BaSrSbI (11-20) surface in R3m, 7.3 Å thick by DFT (LDA) -> calculated energy band gap 0.64 eV